{"compound": "CrCl2", "space_group": "Pnnm", "method": "r2SCAN+rVV10", "site magnetic moment (max.) [μB]": 3.39, "saturation magnetisation μ_0M_s [T]": 0.00, "magnetic energy difference ΔE = E_other − EFM (lowest-energy other order) [meV per magnetic atom]": -12, "measured": "ordered moment 3.86 μB (distorted rutile, for Cr)"}
{"compound": "NaFe(TeO3)2", "space_group": "P2_1/c", "method": "a study of an altermagnet's splitting in HSE06 (with r2SCAN's k-mesh correction)", "remark": "from a coarse k-mesh", "average altermagnetic spin splitting (HSE06) [eV]": 0.040}